Computed values

With PBE0-D3(BJ)/SMD//B3LYP-D4, we obtain for the aqueous cleavage of the Ti-N bond of Ti(OH)3-NHTi(OH)3 (a cluster model of the oxidised surface of a nitride of Ti) by HF2⁻ with NH4⁺ (3 additional explicit water molecules, 1 M preassociated etchant, incoming ligand binds to the metal first) (remark: this method missed its lab check; the change with temperature is unreliable; the metal has fewer neighbors than in many solids, so may react far more easily than its film; the metal may hold too few waters; ωB97M-V's barriers on metals are below measured ones; forms with a further bridge, which can be much lower, were left out) a log10 of the reaction rate per bond in 1/s from the Eyring equation at 80 °C with the preassociated etchant complex at 1 M of 8.4.
Calculations on the aqueous oxidation of the Si-Si bond of SiH2(OH)-SiH2BH3⁻ (a cluster model of boron-doped silicon) by H2O2 (3 more waters included explicitly, 1 mol dm⁻³ etchant, oxidation proceeds stepwise) with r²SCAN-D4/SMD//B3LYP-D4 (remark: this method missed its lab check; the change with temperature is unreliable) yield a lg(k/s⁻¹) per bond from Eyring theory at 80 °C and c(etchant) = 1 mol/L of -2.0.
Calculations on the aqueous cleavage of the Si-F bond of Si(OH)F2-F by water (helped by HF) (3 further explicit waters, etchant at 1 mol/L, associative path) with r²SCAN-D4/SMD//B3LYP-D4 (remark: this method missed its lab check; the change with temperature is unreliable) yield a lg(k/s⁻¹) per bond from Eyring theory at 80 °C and c(etchant) = 1 mol/L of 4.3.
Calculations on F⁻-induced Nb–N scission under aqueous conditions in the NbO(OH)2-NHNbO(OH)2 cluster model of an oxidized niobium nitride surface (3 extra explicit H2O, [etchant] = 1 M, incoming ligand coordinates to the metal first) with r²SCAN-D4/SMD//B3LYP-D4 (remark: this method missed its lab check; the change with temperature is unreliable; the vibrations don't confirm a saddle; the metal has fewer neighbors than in many solids, so may react far more easily than its film; the metal may hold too few waters; ωB97M-V's barriers on metals are below measured ones; forms with a further bridge, which can be much lower, were left out) yield a lg(k/s⁻¹) per bond from Eyring theory at 80 °C and c(etchant) = 1 mol/L of 6.1.
With PBE0-D3(BJ)/SMD//B3LYP-D4, we obtain for the aqueous cleavage of the Si-B bond of SiH2(OH)-BH3⁻ (a cluster model of boron-doped silicon) by F⁻ (direct mechanism with no adduct intermediate, 3 additional explicit waters, etchant concentration 1 mol/L) (remark: this method missed its lab check; the change with temperature is unreliable; continuum solvation is poor at so high a charge) a lg(k/s⁻¹) per bond from Eyring theory at 80 °C and c(etchant) = 1 mol/L of -10.6.
Calculations on the aqueous cleavage of the Si-C bond of Si(NH2)3-CH2SiH3 (a cluster model of SiCN) by HF2⁻ (3 further explicit waters, etchant at 1 mol/L, associative path) with PBE0-D3(BJ)/SMD//B3LYP-D4 (remark: this method missed its lab check; the change with temperature is unreliable; probably overstates the barrier, as another protonated group would leave first) yield a lg(k/s⁻¹) per bond from Eyring theory at 80 °C and c(etchant) = 1 mol/L of -4.8.
With r²SCAN-D4/SMD//B3LYP-D4, we obtain for Si–Si bond cleavage in the SiGe cluster model Si(GeH$_3$)$_2$(OH)-SiH$_3$ by OH⁻ in aqueous solution (plus 3 explicit H2O, etchant conc. 1 M, proceeding associatively) (remark: this method missed its lab check; the change with temperature is unreliable) a lg(k/s⁻¹) per bond from Eyring theory at 80 °C and c(etchant) = 1 mol/L of 4.1.
With PBE0-D3(BJ)/SMD//B3LYP-D4, we obtain for H$_3$O⁺-mediated Ga–O bond hydrolysis in Ga(OH)F(H$_2$O)–OGa(OH)$_2$(H$_2$O) (Ga$_2$O$_3$ cluster model) in aqueous solution (hydrolytic pathway, 1 M etchant, 3 added explicit waters) (remark: this method missed its lab check; the change with temperature is unreliable; the metal has fewer neighbors than in many solids, so may react far more easily than its film; the metal may hold too few waters; ωB97M-V's barriers on metals are below measured ones; forms with a further bridge, which can be much lower, were left out) a lg(k/s⁻¹) per bond from Eyring theory at 80 °C and c(etchant) = 1 mol/L of 7.6 and a lg(k/s⁻¹) per bond from Eyring theory at 160 °C and c(etchant) = 1 mol/L of 6.3.
Calculations on the splitting of the Si–Si linkage in Si(SiH$_3$)$_2$(OH)-SiH$_3$ (a molecular model of silicon) by the combined action of two HF in water (with 3 extra water molecules treated explicitly, 1 mol L⁻¹ preassembled etchant, via an associative pathway) with PBE0-D3(BJ)/SMD//B3LYP-D4 (remark: this method missed its lab check; the change with temperature is unreliable) yield a log10 of the reaction rate per bond in 1/s from the Eyring equation at 80 °C with the preassociated etchant complex at 1 M of -4.8.
With LC-ωPBE-D3(BJ)/SMD//B3LYP-D4, we obtain for the aqueous scission of the zirconium–oxygen bond in Zr(OH)$_2$F-OZr(OH)$_3$ (a molecular model for ZrO$_2$) by HF in the presence of H$_3$O⁺ (3 additional explicit water molecules, 1 M preassociated etchant, incoming ligand binds to the metal first) (remark: this method missed its lab check; the change with temperature is unreliable; the metal has fewer neighbors than in many solids, so may react far more easily than its film; the metal may hold too few waters; ωB97M-V's barriers on metals are below measured ones; forms with a further bridge, which can be much lower, were left out) a log10 of the reaction rate per bond in 1/s from the Eyring equation at 80 °C with the preassociated etchant complex at 1 M of 4.2.
With r²SCAN-D4/SMD//B3LYP-D4, we obtain for the aqueous cleavage of the Si-H bond of Si(OSiH3)3-H (a cluster model of silicon's native oxide) by acid hydrolysis with H3O⁺ (plus 3 explicit H2O, etchant conc. 1 M, proceeding associatively) (remark: this method missed its lab check; the change with temperature is unreliable; probably too high, as the hydronium must stay beside the bond) a lg(k/s⁻¹) per bond from Eyring theory at 80 °C and c(etchant) = 1 mol/L of -6.6 and a lg(k/s⁻¹) per bond from Eyring theory at 160 °C and c(etchant) = 1 mol/L of -5.1.
Calculations on the splitting of Si(GeH$_3$)$_2$(OH)-SiH$_3$ (a cluster standing in for SiGe) at its Si-Si bond by HF in water (plus 3 explicit H2O, etchant conc. 1 M, proceeding associatively) with LC-ωPBE-D3(BJ)/SMD//B3LYP-D4 (remark: this method missed its lab check; the change with temperature is unreliable) yield a lg(k/s⁻¹) per bond from Eyring theory at 80 °C and c(etchant) = 1 mol/L of -5.1.